As measured, Cr2S3 (phase not stated) has a formation enthalpy of -110 kcal/mol (298 K). rhombohedral Cr2S3 in R-3 was studied in DFT (r2SCAN), where its formation energy equals -1.04 eV/atom.
Within diffusion Monte Carlo on cohesion (with LDA's fixed nodes, against r2SCAN+rVV10), CsBrO4 in I41/amd is found to have a correction by diffusion Monte Carlo to the cohesive energy of -0.16 eV per atom.
La2SnSe5 in Pbam, No. 55 was studied in HSEsol, where its volume equals 24.8 Å³/atom.
Ti2AlSi3 in Amm2, No. 38 was studied in DFT (r2SCAN), where its volume equals 14.5 Å³/atom.